First-principles data

bare bixbyite Y2O3(111), top Y atom (originally bonded to 5 O) carrying 2 CH3COO (the surface has 2 H on its O atoms), 1.94 nm² cell by r2SCAN+rVV10 (remark: a state may be metastable) -> Bader atomic charge of Y 2.20 e, summed ligand Bader charge -1.70 e, Y atom outward displacement 0.01 angstrom, smallest bond length linking the yttrium atom to the surface 2.10 angstrom, Nb(Y–surface), remaining 4
diamond-cubic Ge in Fd-3m, In on Ge's site next to interstitial F, at the measured lattice, charge 0, atom: In with 1 F at 2.14 Å and 3 Ge at 2.52 to 2.53 Å, part of the defect by PBEsol ΔSCF on r2SCAN geometries (remark: such values missed their lab check, which had only other elements; one k-point can split like atoms by about 0.3 eV) -> In 3d BE shift referenced to the indium-on-germanium defect with charge -1 0.55 eV
gaseous Zr(NMe2)3(O2CH)⁻, doublet, anion of: tris(dimethylamido)(formato)zirconium by ωB97X-D3(BJ) (remark: the ion is at best metastable) -> distance from central Zr to ligand N 2.123 angstrom, smallest zirconium–oxygen internuclear separation (central atom to ligand) 2.299 angstrom, maximum centre-to-ligand Zr–O distance 2.477 angstrom, narrowest N–Zr–N angle 104 degrees, largest N–Zr–N bond angle 109 degrees, smallest angle between Zr–N and Zr–O bonds at the same Zr atom 92 degrees
the reaction HCl* → Cl* + H* on Si-terminated NbSi2(10-12) precovered with 9.1 Cl per nm², 1.53 nm² cell by harmonic transition-state theory on optB88-vdW//rev-vdW-DF2 (remark: the same calculation in rev-vdW-DF2 missed its lab check on clean surfaces' barriers; the surface itself rearranges; the layer rearranges into a higher form than its reference, and a lower one may exist; the layer rearranges into a lower form than its reference; the layer has a lower arrangement that the search missed; counts from the reactant's rearranged layer; the search may have missed a lower arrangement of the layer; may include a further rebuilding of the surface) -> base-10 logarithm of the per-site reverse rate constant in s⁻¹ at 300 °C and unit coverages -5.5
an extra Ir atom in amorphous TiO2, charge +1, mean over cells' lowest sites by r²SCAN (remark: this method missed its lab check; a learned potential made the glass) -> nearest-neighbor distance of Ir 1.97 angstrom
hydroxylated hexagonal La₂O₃(0001) at a coverage of 10.0 OH per nm², reaction O-H* + O-AlEt2* → (O)2AlEt* + C2H6 (later ligand exchange; following O-H* + AlEt3 → O-AlEt2* + C2H6; the grafted Al is bonded to one O and one OH of the surface), 1.20 nm² supercell by transition-state theory on RPBE//r2SCAN+rVV10 (remark: r2SCAN+rVV10 missed its lab check on barriers; may be largely strain; other bonds change too) -> log₁₀ of the first-order rate constant for barrier crossing at 100 °C, in s⁻¹ 2.7, log₁₀ of the first-order rate constant for barrier crossing at 200 °C, in s⁻¹ 4.9, log₁₀ of the first-order rate constant for barrier crossing at 300 °C, in s⁻¹ 6.3, log₁₀ of the first-order rate constant for barrier crossing at 400 °C, in s⁻¹ 7.3
amorphous WO3, one He atom by transition-state theory on r2SCAN on r2SCAN+rVV10 geometries (remark: not checked against measurements; a learned potential made the glass; its cells are open ones, with large voids; may be far too high, as there is hardly a barrier; uncertain by an order of magnitude or more; a real film may be far more permeable; in some cells the top is approximate, as no saddle converged, or the barrier is only a lower bound for its path, or a lower path may be missing) -> log10 of the permeation coefficient in mol/(m·s·Pa) (low-pressure limit, 25 °C, median of 3 cells) -12.0, log10 of the permeation coefficient in mol/(m·s·Pa) (low-pressure limit, 200 °C, median of 3 cells) -11.9, log10 of the permeation coefficient in mol/(m·s·Pa) (low-pressure limit, 400 °C, median of 3 cells) -11.8
gas-phase abstraction Ru(cod)(CO)3 + OH → Ru(cyclo[CH2CH2CHCHCH2CHCHCH])(CO)3 + H2O, cod: 1,5-cyclooctadiene by ωB97M-V//ωB97X-D3(BJ) -> quantum tunnelling correction factor at 100 °C from the Eckart model for the highest transition state 1, quantum tunnelling correction factor at 200 °C from the Eckart model for the highest transition state 1, quantum tunnelling correction factor at 300 °C from the Eckart model for the highest transition state 1, quantum tunnelling correction factor at 400 °C from the Eckart model for the highest transition state 1
atomic H adsorbed on Si-terminated CoSi2(111) precovered with 5.4 CH3 per nm², 1.12 nm² cell by rev-vdW-DF2 (remark: the surface itself rearranges) -> net adsorbate charge (Bader partitioning of the electron density) -0.64 e, adsorption-induced work function shift Δφ 0.05 eV, highest harmonic vibrational frequency of the adsorbate 1976 cm⁻¹
amorphous Ta2O5 between TiN(001) electrodes with 5.2 more O per nm², added O atom (bonded to 2 Ti at 1.82 to 1.95 Å and 1 Ta at 2.18 Å; 1.8 Å into the amorphous Ta2O5 from the electrode's outer plane) at interstitial O (1.8 Å into the amorphous Ta2O5 from the electrode's outer plane) in a stack by r2SCAN ΔSCF (remark: atoms' shifts narrowly missed their lab check; one small model of the interface; includes a wider rearrangement of the stack; the oxide's binding energies are probably too high) -> O 1s BE (vs. EF, calibrated to one measured line) 529.87 eV
surface reaction MoO₂F₂_ads → MoOF₂_ads + O_ads on Mo(110) with 10.7 × 10¹⁴ cm⁻² of preadsorbed Si, supercell area of 1.12 nm² by harmonic transition-state theory on r2SCAN+rVV10//rev-vdW-DF2 (remark: the same calculation in rev-vdW-DF2 missed its lab check on clean surfaces' barriers; the barrier may be too high, as the path starts above the reactants' lowest state; may be too fast, as any rise to the separated fragments isn't counted) -> common logarithm of the reaction probability per molecule striking the surface from the gas at 300 °C 0.0
additional zinc atom in the amorphous Ru₅₀Ta₅₀ matrix, initial guess: largest voids, structure relaxed, mean across sites by r²SCAN (remark: a learned potential made the glass) -> electrons lost by Zn at its resting site (Bader analysis) -0.24 e, Bader atomic volume of Zn in the relaxed resting position 12.7 Å^3, local moment on the Zn atom at its resting site 0 μB, d_min(Zn–X) at rest, X = any neighbouring atom 2.46 angstrom